DFT results

CuZn2Al (I4/mmm), (100) surface, 5.6 Å film; rev-vdW-DF2 (remark: doubtful); density of states within about 0.2 eV of the Fermi level 0.337 states/eV per atom
SiGe2N4 (P21/m, no. 11), B-for-Ge substitution (site 2 of 2), on 1 of 8 sublattice sites; DFT (LDA) (remark: doubtful: the moment doesn't fit the electron count, so bands are partly filled on this k-mesh); net spin moment of the cell 0.547 μB; largest spin moment on one atom 0.098 μB
InGaTe, (11-20) film, about 8 Å thick, with Sc for the outermost In; HSE12; theoretical band gap 0.00 eV
anti-CdCl2-type Y2C; SG4 (remark: doubtful: it includes the strain energy of another functional's geometry); formation energy -0.30 eV per atom